Simulation summary

Task: estimate the r2SCAN+rVV10 result for a bilayer of WSiGeN4 (N-Ge-N-W-N-Si-N from the bottom) on WSi2N4 sliding from AbBcBbA BcCaCcB to AbBcBbA CaAbAaC stacking (stacking listed bottom to top, anions in uppercase, layers strained to a common in-plane lattice constant) (remark: not checked against measurements).
Answer: lattice constant 2.919 Å, biaxial strain of the WSi2N4 layer 0.82 %, biaxial strain of the WSiGeN4 (N-Ge-N-W-N-Si-N from the bottom) layer -0.88 %, magnitude of the electrostatic potential step across a lone WSiGeN4 layer on this lattice 0.553 V, change in the electrostatic potential step (vacuum above minus below) -225.6 mV and switchable 2D polarization (half the magnitude of the change in the vertical dipole per area) 0.999 pC/m

Q: What does DD-PBE0 on HSE06 geometries give for the tungsten–lutetium complex (W_Hf–Lu_Hf) in monoclinic hafnium oxide (charge 0, spin 1/2, about C1 symmetry, nucleus: Hf with 7 O at 2.04 to 2.32 Å, 3.41 Å from the atom with the most spin)?
A: The net spin on the atom (in its Voronoi cell) is 0.008 electrons.

Q: What does r2SCAN meta-GGA give for the hydrogen–vacancy complex (Hᵢ–v_Y) in cubic yttrium oxide (space group Ia3̄, No. 206) (charge -2, C1 symmetry, local vibrational mode: the highest of 3 found about its light atoms, mainly a stretch of O-H)?
A: The isotope shift of the harmonic wavenumber (D in place of the defect's H) is -972.6 cm-1, the harmonic H/D wavenumber ratio (D in place of the defect's H) is 1.373 and the isotope shift of the harmonic wavenumber (¹⁸O in place of ¹⁶O at an O 0.97 Å from the defect's H) is -11.8 cm-1.

Task: estimate the RPBE on rescaled rev-vdW-DF2 geometries result for Ir_Ta in TaSi₂(101̄2) (Si-terminated, site depth 4.2 Å) (remark: the same calculation in rev-vdW-DF2 missed its lab check on pure metals).
Answer: substitution energy (Ir taken from solid Ir, Ta returned to solid Ta) 1.04 eV

Q: What does harmonic transition-state theory on RPBE//rev-vdW-DF2 give for Al(CH₃)I₂* → Al(CH₃)I* + I* on θ-CuAl₂(101) (Al/Cu-terminated) (remark: the saddle has no imaginary mode on a rigid slab; the saddle is mainly another motion than the bond's breaking)?
A: The log10 of the forward rate constant in s⁻¹ (200 °C) is 12.1, the log10 of the forward rate constant in s⁻¹ (300 °C) is 12.1, the log10 of the forward rate constant in s⁻¹ (400 °C) is 12.1, the log10 of the backward rate constant in s⁻¹ (300 °C, per site at unit coverages) is 10.2 and the log10 of the reaction probability per collision from the gas (300 °C) is -0.1.

Task: estimate the G0W0@ωB97X-D3(BJ)//ωB97X-D3(BJ) result for gaseous C2HCl3 (name: trichloroethylene) (remark: not checked against measurements).
Answer: binding energy of occupied level 11 (counted from the highest, with levels of like energy grouped) 23.4 eV, binding energy of occupied level 12 (counted from the highest, with levels of like energy grouped) 25.9 eV, binding energy of occupied level 13 (counted from the highest, with levels of like energy grouped) 26.9 eV and binding energy of occupied level 14 (counted from the highest, with levels of like energy grouped) 28.9 eV

Task: estimate the RPBE//rev-vdW-DF2 result for the reaction Al(CH₃)₃Cl* → Al(CH₃)₂Cl* + CH₃* on Al-terminated D0₂₃-ZrAl₃(110) (remark: this method puts whole depositions too far uphill).
Answer: reaction energy (each species adsorbed separately) -0.46 eV

Q: What does r2SCAN meta-GGA give for beryllium diffusion via vacancies in dinickel silicide (space group Pnma, No. 62) (substitutional on the Ni site, paired with a Ni vacancy, b < a < c setting) (remark: not checked against measurements)?
A: The solute-vacancy binding energy (positive if they attract) is 0.15 eV.

Q: What does RPBE//rev-vdW-DF2 give for SiH4 adsorbed on Si-terminated Mo3Si(110) precovered with 5.9 I per nm² (1.35 nm² cell) (remark: the same calculation in rev-vdW-DF2 missed its lab check on clean surfaces; it binds differently on the clean surface)?
A: The change in adsorption energy from the clean surface (positive if weaker) is 0.91 eV.

Q: What does HSE06 hybrid DFT give for an As vacancy with added F near the interface of Al2O3 on In-terminated InAs(001) (2.0 Å into the InAs from interface 1, the upper cation-terminated (001) face of InAs against Al2O3) (remark: one site in one model; includes a wider rearrangement of the stack; the defect moves or rebonds away from this site; not checked against measurements)?
A: The binding energy (positive if bound) relative to a free F atom (charge 0 before and after) is 4.22 eV.

Q: What does RPBE on rescaled r2SCAN geometries give for the carbon interstitial (Cᵢ) in titanium nitride (space group Fm3̄m, No. 225) (ground-state site, C source: CH₄, by-product: H₂) (remark: not checked against measurements)?
A: The solution energy (without zero-point energy) is 6.74 eV and the solution energy (with zero-point energy from r2SCAN) is 6.21 eV.

Task: estimate the transition-state theory on rev-vdW-DF2//r2SCAN+rVV10 result for the ligand transfer F* + TiCl4 → Cl* + TiFCl3, which hands Cl to a top Sc atom (originally bonded to 6 F) on ScF₃(100) surface at a six-coordinate site (lateral cell area of 1.62 nm²) (remark: r2SCAN+rVV10 missed its lab check on barriers; a higher saddle may lie on the way; a lower path may exist; the products lie above the transition state).
Answer: log10 of the rate of crossing the barrier in s⁻¹ (from the gas at 1 Torr, per free site, 350 °C) 4.3, log10 of the rate constant of crossing the barrier in s⁻¹ (from the adsorbed state, 150 °C) 5.8, log10 of the rate constant of crossing the barrier in s⁻¹ (from the adsorbed state, 250 °C) 7.2 and log10 of the rate constant of crossing the barrier in s⁻¹ (from the adsorbed state, 350 °C) 8.2

Task: estimate the RPBE on r2SCAN geometries result for the recoil ejection of F from the surface of bare p(2×2) buckled-dimer (100) surface of germanium modified by adding 4.7 HF per square nanometer (primary knock-on atom F in the topmost position, 1 F–Ge bond to the slab, directed along the normal toward vacuum, 1.28 nm² cell, 0 K) (remark: the same calculation in r2SCAN missed its lab check on differences between elements' cohesive energies).
Answer: frozen-atom removal energy (to take neutral F far away with every atom frozen) 4.89 eV

Q: What does r2SCAN+rVV10 give for h-BN-like Zn₀.₆₇Mg₀.₃₃O with 16.7% Ca substitution on the cation sublattice, layers constrained to be planar (zero stress, one Zn₂₄Mg₁₆Ca₈O₄₈ special quasirandom structure (SQS))?
A: The mean Bader charge of Zn is 1.28 e, the mean Bader charge of Mg is 1.74 e, the mean Bader charge of Ca is 1.51 e and the mean Bader charge of O is -1.47 e.

Q: What does r2SCAN+rVV10 give for a ferroelectric o-phase (Pca21) ZrO₂ (001) layer between two grounded Ti-terminated TiN (111) contacts (8 cation planes thick, rock-salt TiN strained to fit the film, abrupt single-domain model, polarization counted from cubic fluorite, with 1/2 O added for each outermost cation at its top interface, polarized away from the top interface) (remark: not checked against measurements; a band edge is near the Fermi level in r2SCAN+rVV10, so carriers may spill into the film)?
A: The out-of-plane zero-field polarization of the structure in the film's middle (counted from cubic fluorite) is 50.6 μC/cm² and the electric displacement field in the film's middle is 49.7 μC/cm².

Q: What does RPBE//rev-vdW-DF2 give for the elementary step SiHCl₃* → SiHCl₂* + Cl* on CoSi(100) (Co/Si termination, CH₂CHCH₂ precoverage 3.4 nm⁻²) (simulation cell of 1.17 nm² in the surface plane) (remark: not checked against measurements; the layer rearranges into a higher form than its reference, and a lower one may exist)?
A: The reaction energy (each species adsorbed separately) is -0.15 eV.

Q: What does HSE06 hybrid DFT give for the vacancy–niobium complex (v_O–Nb_Zr) in baddeleyite (zirconia) (charge +2, spin 1/2, on the O site with 3 Zr at a mean 2.09 Å, about C1 symmetry, nucleus: O with 3 Zr at 2.07 to 2.11 Å, 3.64 Å from the atom with the most spin)?
A: The net p spin on the atom (in its PAW sphere) is 0.005 electrons.

Task: estimate the HSE06 hybrid DFT result for a P vacancy near the Al₂O₃/In-terminated InP(001) interface (2.0 Å into the InP from interface 1, the upper cation-terminated (001) face of InP against Al₂O₃, site bonded to 4 In) (remark: one site in one model; one charge is only metastable; includes a wider rearrangement of the stack; this method missed its lab check).
Answer: transition level above valence band of InP (+3/+1) -0.01 eV, transition level below conduction band of InP (+3/+1) 1.33 eV, transition level above valence band of amorphous Al2O3 (+3/+1) 1.72 eV, transition level below conduction band of amorphous Al2O3 (+3/+1) 3.72 eV, transition level above valence band of InP (+2/+1) -0.60 eV and transition level below conduction band of InP (+2/+1) 1.92 eV

Q: What does rev-vdW-DF2//r2SCAN+rVV10 give for the ligand transfer F* + SiBr4 → Br* + SiFBr3, which hands Br to a top Mg atom (originally bonded to 5 F) on MgF₂(110) surface (lateral cell area of 1.58 nm²) (remark: not checked against measurements; the ligand ends on another atom)?
A: The reaction energy (from the separated reactants to the separated products) is 0.00 eV and the desorption energy of the gaseous product is 0.30 eV.

Task: estimate the optB86b-vdW result for AP-stacked bilayer HfS₂ along the sliding path from AbC AcB to AbC BaC (under a normal load of 2 GPa, stacking sequence read from the bottom, uppercase = anion) (remark: not checked against measurements).
Answer: peak interlayer shear stress 477 MPa

Task: estimate the ωB97M-V//r2SCAN+rVV10 result for the ligand transfer F* + SnCl4 → Cl* + SnFCl3, which hands Cl to a top In atom (originally bonded to 6 F) on InF₃(011̄2) surface (lateral cell area of 1.17 nm²) (remark: r2SCAN+rVV10 missed its lab check on barriers; a higher saddle may lie on the way; a lower path may exist; the barrier may be largely the molecule's release from another site; the saddle may be that of another motion).
Answer: activation barrier (from the adsorbed state) 0.99 eV, transition-state energy (relative to the separated reactants) -0.45 eV and reverse barrier (from an intermediate) 0.47 eV

Q: What does HSE06 on r2SCAN geometries give for a Ga atom (with a share of the trapped electrons; neighbours O at 1.88, 1.88 and 1.93 Å; nearest metal Ga at 2.56 Å; 1.51 Å from the defect) at an O vacancy (charge 0; the missing O was bonded to 2 In and 2 Ga; nearest metals Ga at 1.5 Å, Ga at 1.7 Å, In at 2.5 Å, In at 2.7 Å and In at 3.6 Å) in a-InGaO (In:Ga = 3:1) (remark: such values missed their lab check; a learned potential made the glass)?
A: The quadrupole coupling C_Q of ⁷¹Ga is 23.3 MHz and the field-gradient asymmetry η is 0.82.

Q: What does r2SCAN+rVV10 give for diamond(100)-(2×1), with one H on each dimer atom, after replacing 11.9 H per nm² by Br (lateral cell area of 1.01 nm²) (remark: a rebuilt layer, which a real surface needn't reach)?
A: The number of broken back bonds in the cell is 35.

Task: estimate the r2SCAN with HSE06 band edges result for a platinum-for-gallium substitution (Pt_Ga) in ordered Ga₀.₁₂₅Al₀.₈₇₅N (space group Cm, No. 8) (ordered alloy, under the most favorable growth conditions for the defect, Δμ_Pt = -1.36 eV and Δμ_Ga = -0.27 eV relative to the elemental phases) (remark: an unsure finite-size correction; not checked against measurements).
Answer: formation energy with Fermi level at valence band top (charge +3) 4.36 eV and formation energy with Fermi level at valence band top (charge -3) 17.92 eV